| compound | symmetry | system | functional | remark | result |
|---|---|---|---|---|---|
| D022 tantalum trialuminide | I4/mmm | Al3Ti-type (D0_22) monocrystal with (111) top facet, current flow along [1-10], zero surface specularity | r2SCAN + a Boltzmann size-effect model | not checked against measurements; its bulk resistivity comes from a calculation that missed its lab check | ρ_film (5 nm, 295 K) 81.8 μΩ·cm; ρ_film (10 nm, 295 K) 55.8 μΩ·cm; ρ_film (20 nm, 295 K) 40.6 μΩ·cm |
| pair of neutral Co and Ru atoms in vacuum | - | most stable electronic state found within the spin-unrestricted approach | scalar-relativistic r2SCAN | - | twice the total spin projection (2S_z) at 0.7 Å 3; twice the total spin projection (2S_z) at 0.8 Å 3; twice the total spin projection (2S_z) at 0.9 Å 3; twice the total spin projection (2S_z) at 1 Å 1; twice the total spin projection (2S_z) at 1.1 Å 1; twice the total spin projection (2S_z) at 1.2 Å 1 |
| 4H-SiC(0001) with a full monolayer of hydrogen atop the surface silicon atoms | - | F atom (in HF, which has no bond to the surface; bonded to H; donating an H bond to F) of reacted XeF2 (split into Xe (with no bond to the surface), HF (with H from the slab, with no bond to the surface) and F (on Si)), surface concentration Γ = 1.02 nm⁻² | HSE06 ΔSCF on r2SCAN+rVV10 geometries | not checked against measurements; other products may be lower | F 1s binding energy shift relative to F bonded to Xe in gas-phase XeF2 0.20 eV |
| bixbyite indium oxide | - | point defect O_i, lowest formation energy configuration for each q | DD-r2SCAN | not checked against measurements | (+/2+) level relative to the valence band maximum 0.91 eV; pressure derivative of the (+2/+1) level position above the valence-band maximum -10 meV/GPa; shift per unit pressure of the (+2/+1) trap depth measured from the conduction band edge, EC − ET 45 meV/GPa |
| gaseous GeCl2Br | - | name: bromodichlorogermyl radical | ωB97X-D3(BJ) | - | Ge partial atomic charge (Hirshfeld) 0.35 e; Hirshfeld (stockholder) charge of each Cl atom -0.13 e; Br partial atomic charge (Hirshfeld) -0.09 e; integrated spin density on the Ge atom (Hirshfeld partitioning) 0.57; Hirshfeld spin density on each chlorine atom 0.13; integrated spin density on the Br atom (Hirshfeld partitioning) 0.17 |
| platinum pentafluoride | P21/c | - | rev-vdW-DF2 | open d shells are described poorly without a U; only collinear orders in a small cell were searched | net magnetic moment per f.u. 1 Bohr magnetons; maximum local magnetic moment 0.43 Bohr magnetons |
| electron-impact cracking of WCl3Br gas to WCl3⁺ + Br + 2e⁻ | - | - | PBE0-D3(BJ)//ωB97X-D3(BJ) | not checked against measurements; a ground state's spin is unsure | reaction threshold energy from thermochemistry at 0 K 11.48 eV |
| gaseous Ru(CO)4(NCMe) | - | name: (acetonitrile)tetracarbonylruthenium | r2SCAN-D4//ωB97X-D3(BJ) | not checked against measurements | first vertical ionization energy 7.67 eV; adiabatic ionisation energy 6.77 eV; electron affinity (adiabatic, anion in loosely held pieces) 1.61 eV; vertical detachment energy of the anion (weakly bound fragments) 3.41 eV |
| CaSi2 | R-3m | Ca-Si divacancy | r²SCAN | not checked against measurements; uses lower magnetic states in which it wasn't relaxed | complex binding energy for Si vacancy and Ca vacancy (positive = bound) -0.20 eV |
| amorphous Sn-Zn-O (Sn:Zn = 1:1) | - | - | HSE | a learned potential made the glass; not checked against measurements | fraction of the lowest unoccupied orbital localized on Sn 29 %; fraction of the lowest unoccupied orbital localized on Zn 19 %; fraction of the lowest unoccupied orbital localized on O 53 % |
| H2O adsorbed on Al/Sc-terminated Al3Sc(111) | - | - | optB88-vdW//rev-vdW-DF2 | the same calculation in rev-vdW-DF2 missed its lab check on binding energies | Gibbs adsorption energy within the harmonic approximation at 200 °C and 10 Pa 0.27 eV; Gibbs adsorption energy within the harmonic approximation at 300 °C and 10 Pa 0.47 eV; Gibbs adsorption energy within the harmonic approximation at 400 °C and 10 Pa 0.67 eV |
| hydroxyl-terminated α-Al2O3(0001), 15.3 bridging OH per nm² | - | reaction (O)2Al(OiPr)* + H2O → (O)2Al(OH)* + iPrOH (co-reactant's ligand exchange; following O-H* + AlMe2(OiPr) → O-AlMe(OiPr)* + CH4 and then O-H* + O-AlMe(OiPr)* → (O)2Al(OiPr)* + CH4; the grafted Al is bonded to one Al, two O and one OH of the surface), 1.37 nm² supercell | r2SCAN+rVV10 | - | ZPE correction to the activation barrier, relative to the adsorbed state -0.12 eV; zero-point energy correction to the transition-state energy relative to the separated reactants 0.00 eV; change in the pre-reaction adsorption energy on including ZPE 0.12 eV; zero-point energy correction to the reaction energy from the separated reactants to the separated products 0.03 eV |